| Crystal | Space group | System | Functional | Quadrupolar coupling constant CQ of ¹¹⁵In [MHz] | net unpaired spin inside the atomic Voronoi polyhedron [electrons] |
|---|---|---|---|---|---|
| bixbyite In2O3 | Ia-3 | (N_{O} + Zn_{In}) complex, charge +3, spin 1/2, on the In site with 6 O at a mean 2.19 Å, about C1 symmetry, nucleus: In with 6 O at 2.10 to 2.24 Å, 3.03 Å from the atom with the most spin | r2SCAN on HSE06 geometries | 153 | 0.009 |